First-principles data

With r2SCAN meta-GGA, we obtain for LaOPTi [No. 129] a bulk modulus of 89 GPa.
Calculations on P₂SrZn₂ [No. 164] with r2SCAN meta-GGA yield a bulk modulus of 70 GPa.
With r2SCAN meta-GGA, we obtain for CaGe₂Pd₄Y [No. 187] a bulk modulus of 93 GPa.
Calculations on VW3B4 [Pmm2] with r2SCAN meta-GGA yield a bulk modulus of 343 GPa.
Calculations on CsNaTe [No. 129] with r2SCAN+rVV10 yield a bulk modulus of 18 GPa.
With r2SCAN+rVV10, we obtain for CoLa₂S [No. 63] a bulk modulus of 61 GPa.
Calculations on C₂MoY [No. 62] with r2SCAN meta-GGA yield a bulk modulus of 205 GPa.
With r2SCAN meta-GGA, we obtain for InPd₂Th₂ [No. 127] a bulk modulus of 107 GPa.